Simulation summary

[r2SCAN+rVV10] single aluminum adatom on aluminum (111) with zirconium on a quarter of the top-layer lattice sites (remark: the added element's arrangement is assumed): distance to the nearest Al atom (at its lowest site) = 2.66 Å, height above the clean surface's outermost atom (at its lowest site) = 1.87 Å, magnitude of its Hirshfeld spin moment (at its lowest site) = 0.00 μB